1. orthorhombic Pb3GeSn2 (010) surface (Imm2), film thickness 13.9 Å: r2SCAN (remark: doubtful) DOS within ~0.2 eV of EF 0.185 states/eV per atom
2. monoclinic In2Sc3YP6 (C2/m): PBEsol average distance d_avg from P to the 6 nearest atoms 2.705 angstrom